{"compound": "tetragonal BaVMnP2", "space_group": "I-4m2", "method": "rVV10", "remark": "doubtful", "energy of formation [eV/atom]": -0.81}
{"compound": "tetragonal Ag4Ir5", "space_group": "I4/mmm", "method": "DFT (r2SCAN)", "energy of formation [eV/atom]": 0.10}